Computed values

crystal	symmetry	theory	remark	total magnetic moment per atom [μB per atom]
Sc2Hf2O7	C2221	HSE06	-	0.00
monoclinic yttrium oxide	-	r2SCAN0	-	0.00
KNbSe2	Cm	r2SCAN+rVV10	-	0.00
NaCu9	P4/nmm	r2SCAN+rVV10	-	0.00
K3ScBr6	R-3	r2SCAN+rVV10	-	0.00
Cu2TiO3	Fd-3m	HSE06	-	0.00
zirconium diselenide	P63mc	optB86b-vdW	-	0.00
cubic zinc nitride	-	HSE06	-	0.00
(H3O)2(N2O4)(NO3)2	P-1	r2SCAN+rVV10	-	0.00
La27As26I	Pm-3m	r2SCAN+rVV10	-	0.00
Hf2Ta5W2N10	Pmm2	r²SCAN	-	0.00
LiZr2TaC2O2	R-3m	PBEsol	-	0.00
Y2AlCrO6	P21/c	r2SCAN+U	the magnetic order is undecided	0.00
CsPd5AlS2	P4/mmm	r²SCAN	-	0.00
Na2Sr2Th3N6	R-3m	r2SCAN+rVV10	-	0.00
K3Zn3As2P	Cmcm	r²SCAN	-	0.00
Mn4PtB4	Immm	r²SCAN	-	0.00
Y2Ru3Ir	R-3m	r²SCAN	the magnetic order is undecided	0.00
Sc6Os6Ga16Al	Fm-3m	r²SCAN	-	0.00
RbBa7Sc4Nb4O24	P-43m	PBEsol	-	0.00
TiWO5	P21	PBEsol	-	0.00
NiHfS2	P21/m	r²SCAN	-	0.00
BaScTi5O3N5	I4/mmm	r²SCAN	-	0.00
ordered Ba0.5Sr0.5I2	P2/m	r2SCAN+rVV10	-	0.00
AcPaC2	R-3m	r²SCAN	-	0.00
LiNb6O12	C2/c	r2SCANh	the magnetic order is undecided	0.00
CoGa3	P42/mnm	r²SCAN	-	0.00
Tb7FeI12	R-3	r2SCAN+rVV10	4f moments left out; the magnetic order is undecided	0.05
YSb3S4Br4	Pm	r²SCAN	-	0.00
Tl8HfMo6O24	C2/m	r²SCAN	-	0.00
molybdenum digermanide	P4/nmm	r²SCAN	-	0.00
W3S11	P21/m	r2SCAN+rVV10	-	0.00